Calculated properties

Tungsten-site scandium (Sc_W) in a sheet of tungsten diselenide (8.33% Sc) was studied in DFT (r2SCAN), where its thickness between the outermost atoms equals 3.319 angstrom, its average of the 6 shortest interatomic distances from the doping site equals 2.650 angstrom and its areal strain based on area per atom equals 2.693 %.
Within SevenNet-l3i5 (machine-learned potential), Ba2Mg6Sn3 (space group P-62m) is found to have a compression modulus of 34 GPa.
WMo2SnS8 (space group P-6m2) was studied in rVV10, where its density of states within about 0.4 eV of the Fermi energy equals 0.084 states/eV per atom.
Within hybrid DFT (HSE06), neutral hydrogen in an interstitial position (H_i) in YPd7 (space group Fm-3m) (32-atom cell) (remark: doubtful) is found to have a density of states within about 0.4 eV of the Fermi energy of 0.695 states/eV per atom.
Zinc-site platinum (Pt_Zn) in zinc metasilicate ilmenite (12.5% Pt) was studied in RS-DDH, where its calculated largest energy gap near the Fermi level equals 4.353 eV, its calculated E_LUMO − E_HOMO equals 4.353 eV, its total spin moment ms of the cell equals 2 μ_B and its max. atomic spin moment ms equals 1.343 μ_B.
Sc3AuO6 (space group P-1) was studied in hybrid DFT (HSE06), where its cell length a equals 3.268 angstrom, its lattice parameter b equals 5.267 angstrom and its length of lattice vector c equals 6.781 angstrom.
The (110) surface of CaZrIr2 (space group P4/mmm) (11.4 Å film) was studied in DFT (LDA), where its work function equals 3.95 eV.
Within DFT (PBEsol), the (110) surface plane of Nb5Cu (space group P4/mmm) (4.7 Å film) is found to have a surface energy of 2.36 J m⁻².
The neutral iridium vacancy (V_Ir) in Ir4Ni5 (space group I4/mmm) (27-atom cell) was studied in MS1, where its density of states within about 0.4 eV of the Fermi energy equals 1.345 states/eV per atom.
The (111) surface plane of RuIr3 (space group Pm-3m) (6.6 Å film) was studied in PET-MAD-S 1.6 (machine-learned potential), where its surface energy equals 2.55 J m⁻².
Within hybrid DFT (HSE06), aluminum-site lead (Pb_Al) in trititanium aluminide (space group I4/mmm) (1 in 9) is found to have a substitution energy E_sub of 0.60 eV.
Neutral chromium on the calcium site (Cr_Ca) in Ca2CrTaO6 (space group C2/m) (40-atom cell, from the pure elements) was studied in WC (remark: not the ground state; doubtful: it includes the strain energy of another functional's geometry), where its energy of formation equals 5.13 eV.